Computed values

According to PBEsol, Ge2SiSn3 (P3m1, no. 156) ((0001) biaxial strain, ε = +0.75%) has an average DOS within approximately ±0.4 eV of the Fermi level of 0.158 states/eV per atom, a strain energy Es of 0.961 meV/atom and a mean in-plane stress (negative in compression) of 0.762 GPa. According to HSE06, Mg3Cd2ZnSe6 (P3m1) has a volume per atom of 26.7 Å^3/atom. At the mBEEF level, HfSb2Sr (R-3m, no. 166) shows an average DOS within approximately ±0.2 eV of the Fermi level of 0.199 states/eV per atom and an average Fermi velocity of 5.930 10⁵ m/s. According to HISS, MnNiSi (P63/mmc, no. 194) has a calculated band gap Eg of 0.00 eV. At the HSE06 level, MnOY3 (P4/mbm, no. 127) (remark: doubtful: it includes the strain energy of another functional's geometry) shows a heat of formation of -1.23 eV atom⁻¹. According to PBEsol, In3P2As (I-4m2) has a calculated band gap Eg of 0.25 eV. According to PET-MAD-S 1.6 (machine-learned potential), Al5As3B3Bi5 (R3m, no. 160) has a heat of formation of 0.23 eV atom⁻¹. At the rVV10 level, W2TiTe6 (P-6m2) (remark: without LO-TO splitting) shows a highest phonon wavenumber at q = 0 (without LO–TO splitting) of 269 1/cm.